Computed values

compound; space group; functional; remark; magnetic moment [μ_B/atom]
Ca2LaMn2O7; Cmc21, no. 36; r2SCAN meta-GGA; the magnetic order is undecided; 0.00